Calculated properties

MoTe3S8 [R-3m] by HSE06 hybrid DFT (remark: doubtful: it includes the strain energy of another functional's geometry) -> energy of mixing ΔE$_{mix}$ (reference states: TeS$_2$ and MoS$_2$, both in space group R$\bar{3}$m) -2.272 meV atom⁻¹